First-principles data

HSE predicts that Ca3IrO6 (space group P21/c) has a calculated minimum direct band gap of 1.85 eV. r2SCAN+U predicts that Mn2Fe2OsF15 (space group C2/c) has a cell volume per atom of 13.1 Å^3/atom. r²SCAN gives a BaCr2S5(110) slab (space group Fd-3m) a surface energy per unit area of 0.32 J m-2. r2SCAN+rVV10 gives InAlSnO5 (space group P21/c) a cell volume per atom of 12.0 Å^3/atom. r²SCAN gives WFe3 (space group P63/mmc) (without spin polarization) a cell volume per atom of 11.3 Å^3/atom. r²SCAN gives Au2RuO6 (space group P42/nnm) a ΔHf of -0.39 eV/atom. r2SCAN+rVV10 gives Hf3O5(O2) (space group P21/m) a ρ of 9.59 g/cm^3, an energy above the convex hull of competing phases of 123 meV/atom and a cohesive energy (E_coh) of 7.36 eV/atom. HSE gives Ca2Si (space group P4/nmm) a calculated bandgap energy of 0.51 eV. Experiment gives Ca2Si (Pnma) a band gap of 0.9 eV (298 K, from conductivity slope or optical absorption edge, not stated which). r2SCAN+U predicts that Fe3Cr2O6 (space group P-1) has a calculated bandgap energy of 2.30 eV. G0W0@r2SCAN predicts that Cu2In2O5 (space group P21212) (start: r²SCAN) has a QP gap Eg from r2SCAN-based G0W0 of 1.97 eV, a smallest direct QP gap between same-spin bands from single-shot GW on r2SCAN of 2.32 eV, a CBM exchange splitting ΔEex (G₀W₀/r²SCAN) of 0.00 eV and a valence band edge spin splitting (G0W0 on r2SCAN) of 0.00 eV. r²SCAN predicts that Pd3V2Se8 (space group Pbam) has a ΔHf of -0.59 eV/atom. r²SCAN gives Ca2NiMoO6 (space group P21/c) a highest magnetic moment on any atom of 1.62 μ_B, a volume magnetization μ0M of 0.00 T and a magnetic energy difference ΔE = E_other − EFM (lowest-energy other order) of -29 meV per magnetic atom. r2SCAN+rVV10 gives Sn6(S6)(P2S6)6 (space group P1) a ρ of 2.92 g/cm^3, an energy above the convex hull of competing phases of 8 meV/atom and a cohesive energy (E_coh) of 3.54 eV/atom. HSE06+D3 predicts that Cr2Sn2S5 (space group Pnma) has a cell volume per atom of 20.4 Å^3/atom. r²SCAN predicts that a LuMoO4F(001) slab (space group P21/c) has a surface energy per unit area of 0.62 J m-2. r²SCAN predicts that Ti2VGa (space group P4/mmm) has a modulus of rigidity of 53 GPa and a Young's modulus E of 139 GPa. r²SCAN predicts that Ba3BiSnO4 (space group Aem2) has a ρ of 6.82 g/cm^3, an energy above the convex hull of competing phases of 66 meV/atom, a cohesive energy (E_coh) of 4.78 eV/atom and a density of states at the Fermi level of 0.12 per eV per atom. r²SCAN gives CaCoCrWSe6 (space group P1) a ΔHf of -0.85 eV/atom. r2SCAN+U predicts that V2SiO4 (space group Pmma) has a ρ of 4.54 g/cm^3 and an energy above the convex hull of competing phases of 17 meV/atom. r²SCAN predicts that MgInN (space group P2221) has a cell volume per atom of 18.1 Å^3/atom. r2SCAN+rVV10 predicts that Ag2CdGeTe4 (space group I-4) has a magnetic moment per atom of 0.00 μB per atom. r²SCAN predicts that VRhGa2 (space group P21) has a cell volume per atom of 14.5 Å^3/atom. r²SCAN gives LaMnCoSi2 (space group P4/nmm) a cell volume per atom of 17.3 Å^3/atom. r²SCAN predicts that MgTi2Au (space group P21) has a cell volume per atom of 17.7 Å^3/atom. r²SCAN gives MgFeAg2 (space group I4/mmm) a ρ of 7.57 g/cm^3, an energy above the convex hull of competing phases of 210 meV/atom, a cohesive energy (E_coh) of 2.94 eV/atom and a density of states at the Fermi level of 0.42 per eV per atom. r²SCAN predicts that La3Hf4N3 (space group R-3m) (remark: the magnetic order is undecided) has a highest magnetic moment on any atom of 0.13 μ_B, a volume magnetization μ0M of 0.02 T, a modulus of the electron spin polarization P(EF) of 1 % and a magnetic energy difference ΔE = E_other − EFM (lowest-energy other order) of 0.4 meV per magnetic atom. r²SCAN predicts that the (110) surface of Co3NiAlSi3 (space group P21) (no spin) has a surface energy per unit area of 2.25 J m-2. r²SCAN gives TiNb4Te2Se6 (space group P63/mmc) a ρ of 6.69 g/cm^3, an energy above the convex hull of competing phases of 13 meV/atom, a cohesive energy (E_coh) of 4.86 eV/atom and a density of states at the Fermi level of 0.33 per eV per atom. r²SCAN predicts that a Sr2Ca2NiMnNb2O12(010) slab (space group Cc) has a surface energy per unit area of 1.45 J m-2. r²SCAN predicts that FePd6Ag (space group Fm-3m) has a cell volume per atom of 14.9 Å^3/atom. r²SCAN gives MgCdSi (space group P63mc) a ΔHf of 0.07 eV/atom. GGA-PBEsol predicts that Cr2GeC (space group P63/mmc) has a modulus of rigidity of 80 GPa and a Young's modulus E of 212 GPa. As measured, Cr2GeC (211 MAX phase, P63/mmc) has a shear modulus of 80 GPa and a Young's modulus of 208 GPa.